First-principles data

Crystal; Case; Theory; Remark; log10 of the net rate per site in s⁻¹ at 150 °C, for this reaction in the absence of competing ones; log10 of the net rate per site in s⁻¹ at 250 °C, for this reaction in the absence of competing ones; log10 of the net rate per site in s⁻¹ at 350 °C, for this reaction in the absence of competing ones
amorphous SiO2 with 4.1 OH per nm²; "reaction [C2H3O2]* + Ru(acac)2(CO)2 → [C2H3O2]Ru(acac)2(CO)* + CO (Ru(acac)2(CO)2 = bis(acetylacetonato)dicarbonylruthenium) at a full inhibitor layer of acetic acid (bound by AcOH + OH* → C2H3O2* + H2O; 3.4 per nm²), 1.45 nm² cell, gas at 10 Pa"; transition-state theory on r2SCAN+rVV10; "not checked against measurements; an unconfirmed saddle; crowded by its periodic images; one patch of a glass that a learned potential made; the separated products may be too high; the slab has a lower form; with estimated vibrations"; -20.3; -17.2; -15.1